Calculated properties

Task: estimate the DD-PBE0 on HSE06 geometries result for a Ca–P defect pair (Ca(Ga)–P(N)) in GaN (charge 0, spin 1/2, about C3v symmetry, nucleus: Ga with 4 N at 1.94 to 1.95 Å, 4.48 Å from the atom with the most spin, mean of 6 alike) (remark: the isotropic part lacks core polarization).
Answer: isotropic ⁶⁹Ga hyperfine coupling a -6.93 MHz and axial ⁶⁹Ga hyperfine coupling b (A∥ = a + 2b) 1.21 MHz

Q: What does r2SCAN on HSE06 geometries give for a Be–In defect pair (Be(Ga)–In(Ga)) in beta-Ga2O3 [#12] (charge 0, spin 1/2, on the Ga site with 4 O at a mean 1.84 Å and the Ga site with 6 O at a mean 2.00 Å, about C1 symmetry, nucleus: Ga with 4 O at 1.83 to 1.87 Å, 3.15 Å from the atom with the most spin) (remark: the isotropic part lacks core polarization; in a test radical the isotropic part was over 25% off the all-electron value)?
A: The isotropic ⁶⁹Ga hyperfine coupling a is -14.5 MHz and the axial ⁶⁹Ga hyperfine coupling b (A∥ = a + 2b) is 0.49 MHz.